Computed values

Compound  Symmetry  Functional  V/N [A^3/atom]
KGeBr$_3$  P2$_1$/m  r2SCAN+rVV10  32.0
V$_5$Fe$_4$P$_4$  I4/m  DFT-r2SCAN  12.2